First-principles data

Task: estimate the DD-PBE0 on r²SCAN+rVV10 geometries result for SrHfO3 perovskite ((001) film at 0% biaxial strain, space group Pnma) (remark: not checked against measurements).
Answer: theoretical band gap 6.38 eV